- bare AlN(10-10), band of the C-H stretch of CH3 bonded to N (the 2nd highest in wavenumber of 6 such; 2 modes per cell) at the reacting site after the step Hf(NMe2)4 → Hf(NMe2)3* + NMe2*, 0.9 nm² cell: DFT (PBEsol) (remark: not checked against measurements; the product may have lower forms; rough, from few k-points) IR intensity per cell summed over both in-plane directions 19 km/mol
- amorphous Al2SiO5, reaction Si-O + H2 → Si-H + H-O of one molecule with one Si-O bond, at one 1.64 Å bond picked as typical, with the attacked Si bonded to 4 O, and the leaving O to 1 Si and 2 Al at angles of 128° and 132° to the bond: PBE0-D3(BJ) on r2SCAN+rVV10 geometries (remark: not checked against measurements; a learned potential made the glass; the search is unsure in glasses with a metal) insertion energy of the intact molecule from the gas phase to a site beside the bond in the empty glass 0.05 eV
- a-In-Zn-O (cation ratio In:Zn = 1:1), O atom (bonded to 1 In and 3 Zn; 3.21 Å from the defect) at an O vacancy (charge 0; the missing O was bonded to 3 In; nearest metals In at 2.0 Å, In at 2.3 Å, In at 2.6 Å, Zn at 3.2 Å and Zn at 3.3 Å): r2SCAN meta-GGA (remark: such values missed their lab check; a learned potential made the glass; it may ionize in a larger cell) C_Q(¹⁷O) -1.86 MHz, EFG asymmetry parameter η 0.77
- O-vacancy–H complex near the interface of SiO$_{2}$ on Si$_{0.5}$Ge$_{0.5}$(001) at its own relaxed lattice constant, within non-crystalline SiO$_{2}$, 0.0 Å from interface no. 1: HSE06 hybrid DFT (remark: one site in one model) total spin magnetic moment (q = +1) 0.00 Bohr magnetons, shortest bond length of the H atom, to Si, charge state +1 1.634 Å, IAO charge of the H atom, charge state +1 -0.21 e
- aqueous-phase Ge–Ge cleavage reaction of Ge(GeH$_{3}$)(OH)$_{2}$-GeH$_{3}$ (a cluster model for Ge) with HF, no extra explicit waters, [etchant] = 1 mol/L, direct path with no adduct formed: ωB97M-V/SMD//B3LYP-D4 (remark: this method missed its lab check; ωB97M-V's barriers for Ge and SiGe are far above those from measured etch rates) Gibbs free energy barrier at 25 °C (largest rise from the reactants or any preceding minimum) 179.4 kJ/mol, lg(k/s⁻¹) per bond from Eyring theory at 25 °C and c(etchant) = 1 mol/L -18.6, log_10 of the per-bond second-order Eyring rate constant (M⁻¹ s⁻¹) at 25 °C in the dilute limit -18.0
- wurtzite gallium(III) nitride, B–Fe defect pair ($\mathrm{B_{Ga}}$–$\mathrm{Fe_{Ga}}$), charge +1, spin 3, about C1 symmetry, nucleus: Ga with 4 N at 1.94 to 1.96 Å, 3.18 Å from the atom with the most spin: HSE06 hybrid DFT (remark: a state with opposed spins is lower; not HSE06's ground state; the isotropic part lacks core polarization) ⁶⁹Ga isotropic hyperfine coupling 5.16 MHz, anisotropic part (A∥ − a$_{iso}$)/2 of the ⁶⁹Ga hyperfine interaction 0.93 MHz
- ordered Hf$_{0.5}$Zr$_{0.5}$O$_{2}$ (Pc, no. 7), Mg–vacancy defect pair ($\mathrm{Mg_{Hf}}$–$\mathrm{V_{O}}$), ordered phase of the alloy, minimum-energy defect configuration at each q: DD-r2SCAN (remark: not checked against measurements) lowest principal value of the force dipole tensor at defect charge q = -2, Fermi level at the top of the valence band (positive when it dilates the crystal) -5.2 eV, middle eigenvalue of the elastic dipole tensor, charge state -2, E$_{F}$ at the valence band maximum (positive for lattice expansion) -2.1 eV, largest eigenvalue of the defect force-dipole tensor at charge -2, with the Fermi level at the valence band edge (positive when the defect expands the lattice) 4.7 eV
- reaction 1/2 [NiCl2]2(g) + 5 SiH2Cl2(g) → NiSi(s) + 4 SiHCl3(g) + 3 H2(g): r2SCAN+rVV10//rev-vdW-DF2 (remark: this method missed its lab check, putting depositions too far uphill) E$_{elec}$(products) − E$_{elec}$(reactants) -3.49 eV, Gibbs free energy of reaction at 200 °C and 1 bar partial pressure of each gas -3.91 eV, Gibbs free energy of reaction at 300 °C and 1 bar partial pressure of each gas -3.97 eV, Gibbs free energy of reaction at 400 °C and 1 bar partial pressure of each gas -4.05 eV
- SiH$_{2}$I$_{2}$ on the Si-terminated (112) surface of tetragonal MoSi$_{2}$ bearing 4.0 N(CH$_{3}$)$_{2}$ species per nm², cell cross-section 1.24 nm^2: optB88-vdW//rev-vdW-DF2 (remark: the same calculation in rev-vdW-DF2 missed its lab check on clean surfaces) binding energy to the surface (negative if bound) -0.57 eV, ΔE$_{ads}$ relative to the clean surface (positive = weaker adsorption) 0.14 eV
- glassy Ga$_{2}$O$_{3}$, Ga atom (bonded to 5 O; 2.88 Å from the defect) at interstitial H (charge -1; as H on metal; nearest metals Ga at 1.6 Å, Ga at 1.9 Å, Ga at 2.9 Å, Ga at 3.0 Å and Ga at 3.4 Å): r2SCAN meta-GGA (remark: not checked against measurements; a learned potential made the glass; usually not the lowest form at this charge; includes a lasting rearrangement of the glass; without the cell's charged background, about 0.2 eV higher per unit of positive charge; with the core hole its sign may differ) initial-state ΔBE(Ga 1s) vs. the Ga mean in the defect-free film -0.55 eV, Ga 1s BE shift (initial state only, same atom, defective minus pristine) 0.09 eV
- bixbyite indium(III) oxide, Ag-for-In substitution ($\mathrm{Ag_{In}}$), charge -1, spin 1/2, on the In site with 6 O at a mean 2.19 Å, about C2 symmetry, nucleus: O with 3 In at 2.13 to 2.18 Å and 1 Ag at 2.29 Å, 2.29 Å from the atom with the most spin, mean of 2 alike: DD-PBE0 on HSE06 geometries a$_{iso}$(¹⁷O) -34.9 MHz, ¹⁷O anisotropic hfi parameter (A∥ − a)/2 -16.9 MHz, nuclear quadrupole coupling constant of ¹⁷O 1.06 MHz, spin density integrated over the atom's Voronoi cell 0.100 electrons
- a-In-Zn-O (cation ratio In:Zn = 1:3), O atom (bonded to 2 In and 2 Zn; 3.88 Å from the defect) at an O vacancy holding one H (charge -1; as H on metal; the missing O was bonded to 1 In and 3 Zn; nearest metals In at 1.7 Å, Zn at 1.9 Å, Zn at 2.0 Å, Zn at 2.2 Å and Zn at 3.1 Å): LAK on r2SCAN geometries (remark: such values missed their lab check; a learned potential made the glass; it may ionize in a larger cell; metals trap two of the electrons, and in HSE06 such forms are almost never as stable as charge +1) C_Q(¹⁷O) -1.80 MHz
- dissociation of HfI$_{4}$* into HfI$_{3}$* and I* on the Si-terminated HfSi(210) surface (lattice parameters b < c < a): rev-vdW-DF2 Hf-I bond length in the transition state (breaking bond) 3.47 Å, absolute value of the transition-state imaginary frequency, frozen slab 20 cm^-1, Bader charge on the adsorbate in the transition state (net) -0.61 e, ZPE correction to the forward barrier 0.00 eV
- Si(100)-(2×1), with one Cl on each dimer atom, etch step (*Ge)2(*GeCl)SiCl + Cl(g) → (*Ge)(*GeCl)SiCl2 + *Ge• (Cl• breaking the Si-Ge back bond, from the Si side; Ge in place of three of the site's Si neighbours), 1.18 nm² cell: r2SCAN+rVV10 (remark: its electronic state is in doubt) equilibrium length of the newly formed Si-Cl bond in the optimized product structure 2.07 Å
- zinc blende ZnSe (F-43m, no. 216), Zn monovacancy ($\mathrm{V_{Zn}}$), ground-state configuration in each charge state: HSE06 hybrid DFT (remark: not checked against measurements) diagonal component of the isotropic elastic dipole tensor, P$_{11}$ = P$_{22}$ = P$_{33}$ (charge state -2, E$_{F}$ at VBM, positive for lattice expansion) -4.4 eV
- 3C-silicon carbide, Sc-for-Si substitution ($\mathrm{Sc_{Si}}$), spin magnetic moments of 0 and 1 μB in charge states +1 and 0, respectively: HISS (remark: the spin is unsure; may be a broken-symmetry spin state; such values missed their lab check) reorganisation energy λ for q = +1, starting at the q = 0 equilibrium geometry 0.50 eV, HR factor, q = +1, starting at the q = 0 geometry 8.9, effective phonon energy ħΩ in charge state +1, along the +1/0 configuration coordinate 51 meV, reorganisation energy λ for q = 0, starting at the q = +1 equilibrium geometry 0.55 eV, HR factor, q = 0, starting at the q = +1 geometry 9.6, effective phonon energy ħΩ in charge state 0, along the +1/0 configuration coordinate 52 meV
- elementary step C$_{2}$H$_{4}$* → 2CH$_{2}$* on RuAl(110) (Al/Ru-terminated): harmonic transition-state theory on RPBE//rev-vdW-DF2 decadic logarithm of the forward rate coefficient in s⁻¹ at 200 °C -0.6, decadic logarithm of the forward rate coefficient in s⁻¹ at 300 °C 1.7, decadic logarithm of the forward rate coefficient in s⁻¹ at 400 °C 3.4, log10 of the site-normalized backward rate constant in s⁻¹ at unit coverages, 300 °C 3.7, log10 of the reactive sticking probability at 300 °C -9.5
- AlSb (space group F-43m) doped with C to 1.1×10²¹ cm⁻³ (6.25% substitution of Al), ordered neutral dopants, r2SCAN+rVV10 lattice parameters of the pristine host, spin-orbit coupling neglected: LAK on r2SCAN geometries (remark: not checked against measurements) L-valley energy relative to the conduction band minimum in the undoped host 0.216 eV, energy of the zone-centre electron valley measured from the conduction-band edge, without doping 0.705 eV, Δ(E$_{Γ}$ − E$_{c}$) of the Γ conduction valley on doping 0.190 eV
- zinc-blende GaAs (F-43m), Cu on Ga's site next to S on As's site, in its lowest form at each charge: HSE06 hybrid DFT defect level E(0/-1) − E$_{v}$, hydrostatic strain with ΔV/V₀ = -1.5% 0.230 eV, defect level E(0/-1) − E$_{v}$, hydrostatic strain with ΔV/V₀ = +1.5% 0.237 eV, defect level (0/-1) above E$_{v}$ with -2% biaxial strain in the (001) plane, in the energetically preferred orientation 0.223 eV, defect level (0/-1) above E$_{v}$ with +2% biaxial strain in the (001) plane, in the energetically preferred orientation 0.170 eV, defect level E(0/-1) − E$_{v}$ in the most stable orientation, uniaxially stressed along [110] to -1% strain 0.225 eV, defect level E(0/-1) − E$_{v}$ in the most stable orientation, uniaxially stressed along [110] to +1% strain 0.217 eV
- h-boron nitride (P6$_{3}$/mmc, no. 194), C–vacancy defect pair ($\mathrm{C_{B}}$–$\mathrm{V_{N}}$), at the measured lattice, charge -1, spin 1/2, about C1 symmetry, nucleus: C with 2 B at 1.55 to 1.71 Å and 1 N at 1.60 Å, part of the defect and with the most spin: HSE06 hybrid DFT (remark: this charge is never the stable one) isotropic HFCC for ¹³C 78.2 MHz, ¹³C anisotropic hyperfine parameter b (A∥ = a + 2b) 58.7 MHz, spin density integrated over the atom's Voronoi cell 0.628 electrons, spin-up minus spin-down s occupation in the atom's PAW sphere 0.022 electrons, N$_{p}$↑ − N$_{p}$↓ in the atom's PAW sphere 0.319 electrons
- In-Ga-Zn oxide (amorphous, 2:1:3 metal atomic ratio), O atom (bonded to 1 Ga and 2 Zn; 3.47 Å from the defect) at interstitial H (charge -1; as H on metal; nearest metals In at 1.9 Å, In at 2.0 Å, In at 3.0 Å, Zn at 3.5 Å and Zn at 3.6 Å): LAK on r2SCAN geometries (remark: such values missed their lab check; a learned potential made the glass; usually not the lowest form at this charge; includes a lasting rearrangement of the glass) C_Q(¹⁷O) 4.09 MHz
- hydroxylated monoclinic HfO2(-111), with 2.3 terminal OH and 2.3 bridging OH per nm², reaction O-Hf(C5H5)(NMe2)2* + O → O-HfO(C5H5)(NMe2)* + NMe2 (ligand's substitution by a radical; following O-H* + HfCp(NMe2)3 → O-Hf(C5H5)(NMe2)2* + HNMe2; the grafted Hf is bonded to two O of the surface), 1.31 nm² cell: r2SCAN+rVV10 (remark: not checked against measurements; other bonds change too) energy of reaction between isolated reactants and isolated products -2.64 eV
- amorphous InGaZnO4 with 6.9 OH per nm², band of the bend of OH bonded to Al and In (the lower in wavenumber of 2 such; one mode per cell) at the reacting site before the step O-H* + O-AlCl2* → (O)2AlCl* + HCl (earlier: AlCl3 monomer binds at O-H and loses Cl as HCl), 1.2 nm² cell: DFT (PBEsol) (remark: such values missed their lab check in r2SCAN+rVV10; one small patch, and a learned potential made the glass; other bonds also changed, which the equation doesn't show) harmonic normal-mode frequency 964 cm^-1
- gas-phase negative ion formation via e⁻ + Ga(SiCl$_{3}$)Cl$_{2}$ → Ga(SiCl$_{3}$)Cl + Cl⁻: CCSD(T)//ωB97X-D3(BJ) (remark: not checked against measurements) minimum energy thermochemically required for the reaction at 0 K 0.71 eV